Calculated properties

compound & case & functional & remark & result \\
\hline
SiH2(NEt2)2 adsorbed on α-cristobalite SiO2(101) with 4.9 F per nm² & adsorbed without dissociation, 0.61/nm² & ωB97M-V//r²SCAN+rVV10 & not checked against measurements & adsorption energy (negative if bound) -0.65 eV \\
polar orthorhombic (Pca21) HfO2 with Si on 6.25% of the cation sites and Sn on 6.25% of the cation sites & stress-free, one quasi-random Hf28Si2Sn2O64 cell, uniform polarization reversal through the tetragonal structure & r²SCAN+rVV10 & the polar phase is strongly distorted; the tetragonal structure is distorted & volume per cation site (at the transition state) 33.30 Å³; calculated band gap (at the transition state) 4.44 eV \\
silicon vacancy (V_Si) near the interface of SiO$_2$ with (001)-oriented Si$_{0.5}$Ge$_{0.5}$ coherently strained to silicon & 0.9 Å into the Si0.5Ge0.5 from interface 1, at a site bonded to 1 Ge + 2 O + 1 Si & HISS & one site in one model; shallow levels aren't counted; the defect moves or rebonds away from this site & stable charge with the Fermi level at the VBM of Si0.5Ge0.5 0.00 e; stable charge with the Fermi level at the CBM of Si0.5Ge0.5 -1 e \\
hydrogen loss from adsorbed HCHO (HCHO* → HCO* + H*) on the Rh(111) slab carrying 1.9 preadsorbed C5H4Me groups per nm² & surface cell area 1.57 nm² & RPBE//rev-vdW-DF2 & not checked against measurements & reaction energy (each species adsorbed separately) -0.35 eV \\